{"compound": "KMn15S15Cl", "space_group": "R3m, no. 160", "method": "DFT-HSE06", "formation energy from the elements [eV per atom]": -1.15}
{"compound": "Rb3W2O8", "space_group": "C2/m, no. 12", "method": "DFT-r2SCAN", "atomic volume [Å^3/atom]": 19.1}
{"compound": "Pr3Ni3Sb4", "space_group": "I-43d", "method": "DFT-r2SCAN", "modulus of rigidity (G) [GPa]": 35, "Young's modulus of elasticity [GPa]": 91}
{"compound": "Ti25Mo5N29", "space_group": "P4/m, no. 83", "method": "DFT-r2SCAN", "compression modulus [GPa]": 302}
{"compound": "SrLaGaTiO6", "space_group": "R3, no. 146", "method": "DFT-r2SCAN", "ρ [g/cm^3]": 6.18, "energy relative to competing phases [meV atom⁻¹]": 3, "cohesive energy of the solid [eV per atom]": 6.24}
{"compound": "CaScAlSiO6", "space_group": "P2_1/c, no. 14", "method": "r2SCAN+U ΔSCF, scaled to measurement", "estimated lowest 4f→5d absorption energy of Ce³⁺ [eV]": 3.69}
{"compound": "FeSi-type OsSi", "system": "elements: metals", "method": "r2SCANh", "lowest E_f (antisite pair) [eV]": 2.22}
{"compound": "Sc7O3N4", "space_group": "R3, no. 146", "method": "DFT-r2SCAN", "atomic volume [Å^3/atom]": 11.2}
{"compound": "ZnSn3O7 (-143) surface", "space_group": "P-1, no. 2", "method": "DFT-r2SCAN", "surface energy γ [J/m2]": 1.21}
{"compound": "Ni11Ge2BTe3", "space_group": "Amm2, no. 38", "method": "DFT-r2SCAN", "remark": "the magnetic order is undecided", "net magnetization [μB per atom]": 0.06}
{"compound": "NaSr2CoN3", "space_group": "P21/m", "method": "DFT-r2SCAN", "compression modulus [GPa]": 50}
{"compound": "MgBeSi2N4", "space_group": "I-4, no. 82", "method": "DFT-r2SCAN", "ρ [g/cm^3]": 3.19, "energy relative to competing phases [meV atom⁻¹]": 92, "cohesive energy of the solid [eV per atom]": 5.54}
{"compound": "MgNiGa", "space_group": "P4/nmm", "method": "DFT-r2SCAN", "remark": "the magnetic order is undecided", "maximum local magnetic moment [Bohr magnetons]": 0.27, "spontaneous magnetization [T]": 0.00, "unsigned degree of spin polarisation at E_F [%]": 0.00, "energetic preference for ferromagnetism over the lowest-lying alternative ordering [meV per magnetic atom]": -1}
{"compound": "Sr4Ti4O11 (100) surface", "space_group": "Amm2, no. 38", "method": "DFT-r2SCAN", "r2SCAN energy change on adsorption of H2 without dissociation [eV]": -0.15}
{"compound": "Zr7Fe7NiBeSb8", "space_group": "R3m, no. 160", "method": "a learned potential, on a structure that the potential relaxed and DFT didn't", "MLIP-relaxed volume (no DFT relaxation) [Å^3/atom]": 18.37, "MLIP formation energy (MLIP-relaxed structure, no DFT relaxation) [eV per atom]": -0.446, "machine-learned force field energy above the hull of competing phases (MLFF-optimised geometry, not optimised by DFT) [meV atom⁻¹]": 121}
{"compound": "Zn2GaPN4", "space_group": "Pc, no. 7", "method": "a search for surface states (r2SCAN)", "computed part of the energy gap E_g taken up by surface states [eV]": 0.69, "computed extent of occupied surface states into the band gap [eV]": 0.37, "computed energy depth to which empty surface states extend into the bandgap [eV]": 0.32}
{"compound": "AgAu2NbTe4 (112) surface", "space_group": "P-42m, no. 111", "method": "r2SCAN+rVV10", "remark": "may be polar", "surface energy γ [J/m2]": 0.60}
{"compound": "TaS3", "space_group": "P-1, no. 2", "method": "r2SCAN+rVV10", "net magnetization [μB per atom]": 0.00}
{"compound": "BeGaAsTe (010) surface", "space_group": "P222_1, no. 17", "method": "r2SCAN+rVV10", "surface energy γ [J/m2]": 0.87}
{"compound": "Nb7N9", "space_group": "P3_121, no. 152", "method": "DFT-r2SCAN", "compression modulus [GPa]": 260}
{"compound": "Ag3NbSe4", "space_group": "P-43m", "method": "DFT-HSE06", "computed min. direct gap [eV]": 2.57, "computed band gap with SOC [eV]": 2.14}
{"compound": "NaCa12BiSn4Te18", "space_group": "P4/mmm", "method": "DFT-r2SCAN", "formation energy from the elements [eV per atom]": -1.39}
{"compound": "K2MgSiO4 (101) surface", "space_group": "Pca2_1, no. 29", "method": "DFT-r2SCAN", "surface energy γ [J/m2]": 0.81}
{"compound": "Zr2GeSeS4", "space_group": "R3m, no. 160", "system": "start: r²SCAN", "method": "GW (G0W0 from r2SCAN)", "computed band-gap energy [eV]": 1.60}
{"compound": "KHf3N4", "space_group": "R3m, no. 160", "method": "DFT-r2SCAN", "ρ [g/cm^3]": 9.71, "energy relative to competing phases [meV atom⁻¹]": 112, "cohesive energy of the solid [eV per atom]": 6.46, "Fermi-level density of states [per eV per atom]": 0.15}
{"compound": "V5Cr2Hg2", "space_group": "I4/mmm, no. 139", "method": "DFT-r2SCAN", "maximum local magnetic moment [Bohr magnetons]": 2.69, "spontaneous magnetization [T]": 0.18, "unsigned degree of spin polarisation at E_F [%]": 16}
{"compound": "SnSb3S3Br5 (20-1) surface", "space_group": "P1, no. 1", "method": "r2SCAN+rVV10", "surface energy γ [J/m2]": 0.22}
{"compound": "CaCd11Zn11BeO24", "space_group": "P1, no. 1", "method": "B3LYP", "formation energy from the elements [eV per atom]": -1.49}
{"compound": "CsV2Sb2", "space_group": "C2/m, no. 12", "method": "DFT-r2SCAN", "maximum local magnetic moment [Bohr magnetons]": 1.47, "spontaneous magnetization [T]": 0.00, "unsigned degree of spin polarisation at E_F [%]": 0.00, "energetic preference for ferromagnetism over the lowest-lying alternative ordering [meV per magnetic atom]": -29}
{"compound": "NiZnAs (100) surface", "space_group": "P-43m, no. 215", "system": "ISPIN = 1", "method": "DFT-r2SCAN", "surface energy γ [J/m2]": 1.09}
{"compound": "Tl2Mn2O7 (110) surface", "space_group": "Fd-3m, no. 227", "method": "DFT-r2SCAN", "work function Φ [eV]": 6.23}
{"compound": "BaCu2O4", "space_group": "P4/mnc, no. 128", "method": "r2SCAN+rVV10", "ρ [g/cm^3]": 5.04, "energy relative to competing phases [meV atom⁻¹]": 58, "cohesive energy of the solid [eV per atom]": 4.54}